Simulation summary

At the HSE06 level, tetragonal SrLaScO4 (strontium lanthanum scandium oxide) (No. 107) shows a computed band gap of 4.89 eV.
At the r2SCAN level, rhombohedral ScCdInO4 (scandium cadmium indium oxide) (No. 160) shows a mean electron mass of 0.28 m_e.
According to PBEsol, trigonal intermetallic Au5CuSn6 (No. 164) has a density of states within about 0.4 eV of the Fermi level of 0.333 states/eV per atom.
At the PBEsol level, tetragonal CdZnTe2 (cadmium zinc telluride) (No. 115) (ε_[100] = -1%, uniaxial) shows a lowest optical phonon at the zone centre (negative if imaginary) of 41.80 cm⁻¹.
At the PET-OMat-S (machine-learned potential) level, cubic V6AlSb (vanadium aluminum antimonide) (No. 200) ((111) plane strained biaxially by +3%) shows an energy relative to the unstrained cell of 11.21 meV/atom and a mean in-plane stress, positive in tension of 4.747 GPa.
According to EAM (force field), cubic intermetallic W2Ni (No. 225) has a bulk modulus of 194 GPa.
According to PBEsol, orthorhombic BiVSe4 (bismuth vanadium selenide) (No. 63) (same cell size and shape as BiPSe4) has a density of states within about 0.4 eV of the Fermi level of 0.229 states/eV per atom.
According to PBE, trigonal Sn3LaSrLiO9 (No. 156) has a density of 5.921 g/cm³, a mean distance to the nearest neighbour of 2.129 Å, a lattice constant a of 5.782 Å, a lattice constant c of 7.106 Å and a mean distance from the Sn site to its 6 nearest neighbours of 2.055 Å.
According to PBE, HfWSiPd (Pmmm) (at 5 GPa) has a longest distance from W to its first shell of neighbours of 3.019 Å and a change in volume of -2.533 %.
According to PET-OMat-S (machine-learned potential), hexagonal SnCs2PCl (No. 187) has a shear modulus (Hill average) of 4.23 GPa, a Young's modulus (Hill average) of 11.77 GPa, an elastic constant C11 of 27.96 GPa, an elastic constant C12 of 24.85 GPa, an elastic constant C13 of 3.96 GPa and an elastic constant C33 of 40.32 GPa.
According to PBEsol, trigonal HgMnTe2 (mercury manganese telluride) (No. 164) (remark: doubtful) has a net moment of 0.63 μB/atom.
According to r2SCAN, Nb2CS (Pmc21) (at 4.5 GPa) has a density of states within about 0.2 eV of the Fermi level of 0.211 states/eV per atom.
According to PBEsol, orthorhombic ZrHfCaBaO6 (No. 47) (remark: doubtful) has a hole mass (harmonic mean over directions) of 1.211 m_e.
At the PBEsol level, cubic indium monosulfide (InS) (No. 225) shows a bulk modulus of 66 GPa.
At the PET-OMat-S (machine-learned potential) level, InYAl2N4 (P-42m) shows a lowest optical phonon at the zone centre (negative if imaginary) of 130.6 cm⁻¹.
At the MACE-MPA-0 (machine-learned potential) level, tetragonal intermetallic PdCuIr4 (No. 123) shows a shear modulus (Hill average) of 57.56 GPa, a Young's modulus (Hill average) of 157.6 GPa, an elastic constant C11 of 302.5 GPa, an elastic constant C12 of 248.3 GPa, an elastic constant C13 of 144.4 GPa and an elastic constant C33 of 212.6 GPa.